crystal & system & theory & remark & rise in G at 25 °C evaluated between the same two points as the ωB97M-V barrier [kJ mol⁻¹] \\
\hline
oxidation of the Si-H bond of SiF3-H by H2O2 in aqueous HF & 3 further explicit waters, etchant at 1 mol/L, its parts already together, multistep oxidation & B3LYP-D4/C-PCM & this method missed its lab check & 59.2 \\
aqueous reaction SiF3-NHSiH3 + OH⁻ (Si–N scission, SiN_x cluster model) & 2 further explicit waters, etchant at 1 mol/L, associative path & B3LYP-D4/C-PCM & this method missed its lab check; ωB97M-V's Si-N barriers are far below those from measured etch rates & 60.8 \\
OH⁻-induced splitting of the Hf–N bond in the oxidized hafnium nitride surface model HfF3-NHHf(OH)3 under aqueous conditions & 3 further explicit waters, etchant at 1 mol/L, hydrolysis & B3LYP-D4/C-PCM & this method missed its lab check; the metal has fewer neighbors than in many solids, so may react far more easily than its film; the metal may hold too few waters; ωB97M-V's barriers on metals are below measured ones; forms with a further bridge, which can be much lower, were left out & 81.0 \\
Si-N bond-breaking reaction in wet etching of silicon nitride (modeled as a Si(OH)3-NHSi(OH)3 cluster) by aqueous OH⁻ with N(CH3)4⁺ & 3 further explicit waters, etchant at 1 mol/L, its parts already together, associative path & B3LYP-D4/C-PCM & this method missed its lab check; ωB97M-V's Si-N barriers are far below those from measured etch rates & 72.3 \\